When a neutral H interstitial in InGaSSe in R3m (28-atom cell, from the pure elements) is calculated with PBE+D3 (remark: doubtful: it includes the strain energy of another functional's geometry), the defect formation energy is 1.3 eV.
When Vac_As^{0} (site 7 of 7) in Al3Ga4As7 in Cm (28-atom simulation cell, with respect to the elemental phases) is calculated with PBEsol (remark: doubtful: it includes the strain energy of another functional's geometry), the defect formation energy is 2.7 eV.
We ran RPBE on Vac_O^{0} (next to 1 Tc) in TcReAg2O8 in I-4 (24-atom simulation cell, with respect to the elemental phases) (remark: doubtful: it includes the strain energy of another functional's geometry) and found that its defect formation energy is 2.8 eV.
When Sn_S^{0} in Sn3SSe2 in P-3m1 (24-atom simulation cell, with respect to the elemental phases) is calculated with MACE-MPA-0 (machine-learned potential), the defect formation energy is 1.4 eV.
Measurements on Ge (diamond cubic, Fd-3m) find a vacancy formation energy of 2 eV (approximate, charged vacancies, quenching). We ran PBEsol on Vac_Ge^{0} in diamond-cubic Ge (54-atom simulation cell, with respect to the elemental phases) and found that its defect formation energy is 2.1 eV.
We ran vdW-DF2 on Ga_As^{0} (next to 3 Al and 1 Ga) in AlGa2PAs2 in P3m1 (24-atom simulation cell, with respect to the elemental phases) (remark: doubtful: it includes the strain energy of another functional's geometry) and found that its defect formation energy is 2.3 eV.
When Vac_Te^{0} in Y2O2Te in I4/mmm (25-atom simulation cell, with respect to the elemental phases) is calculated with LDA (remark: doubtful: it includes the strain energy of another functional's geometry), the defect formation energy is 3.6 eV.
We ran LDA on Vac_In^{0} (next to 1 As and 3 Sb) in GaIn4As2Sb3 in Cm (30-atom simulation cell, with respect to the elemental phases) (remark: doubtful: it includes the strain energy of another functional's geometry) and found that its defect formation energy is 2.3 eV.